DFT results

GaAgPdTi (F4̄3m) by SCAN -> computed band gap 0.00 eV
HgCdSe2 (P3m1), at 4 GPa by DFT-PBE -> cell volume per atom 28.0 Å³ per atom
Co₇Hf₄Ge₆ (Im3̄m), +0.75% isotropic strain within the (110) plane by PET-OMat-S (machine-learned potential) -> total energy per atom referenced to zero strain 1.728 meV per atom, mean biaxial stress (tension positive) 2.567 GPa
GaTa₃ (Pm3̄n) by PET-OMat-S (machine-learned potential) -> incompressibility 175 GPa
VTaO₅ (Pm), at 1.5 GPa by DFT-HSE06 -> computed direct gap E_g,dir 2.748 eV
Nb₅CN₄ (R3̄m) by revTPSS -> near-Fermi-level density of states (DOS, window half-width ≈ 0.2 eV) 0.411 states/eV per atom
Al₂SeS (R3m) by r2SCAN+D3(BJ) -> directionally averaged hole effective mass (harmonic mean) 0.601 m₀
niobium(IV) selenide, atomically thin sheet, under an in-plane biaxial strain of +1.2% by DFT-PBE -> workfunction 5.58 eV
SnGe (P6₃/mmc) by DFT-PBEsol (remark: doubtful: it includes the strain energy of another functional's geometry) -> ΔE relative to I4̄m2 46.60 meV per atom
Zn₂SSe (F4̄3m) by DFT-PBE -> cell volume per atom 21.8 Å³ per atom
Cu₂AgCo₅ (Pm) by DFT-PBE -> formation energy per atom 0.24 eV/atom
CrTiN₂ (P3̄m1), +1% isotropic strain within the (0001) plane by DFT-PBEsol -> a 2.985 angstrom, c-axis length 14.00 angstrom, density 5.899 g/cc, mean nearest-neighbour distance 2.067 angstrom, shortest Ti–X distance (X in the first shell) 2.089 angstrom, maximum first-shell bond length around titanium 2.113 angstrom
B1 lithium chloride, +2% isotropic strain within the (001) plane by DFT-HSE06 -> computed band gap 7.77 eV; vs experiment: unstrained LiCl (NaCl structure, Fm-3m): band gap = 9.4 eV
wurtzite zinc(II) sulfide by rSCAN -> computed band gap 2.71 eV; vs experiment: band gap = 3.91 eV (2H, 2 K, gap at Gamma)
TlSe (I4/mcm) by DFT-PBE (remark: doubtful) -> near-Fermi-level density of states (DOS, window half-width ≈ 0.4 eV) 0.250 states/eV per atom
GaSc₃Ge (Pm3̄m) by PET-OMAD-S (machine-learned potential) -> cell volume per atom 24.3 Å³ per atom